zinc-blende gallium(III) phosphide, C incorporated on the Ga sublattice (C_Ga), defect charge -1, C relaxes away from the ideal site by r²SCAN → displacement of C from the lattice site 0.84 Å
corundum (aluminium oxide), C incorporated on the Al sublattice (C_Al), defect charge +1, C relaxes away from the ideal site by r²SCAN → displacement of C from the lattice site 0.85 Å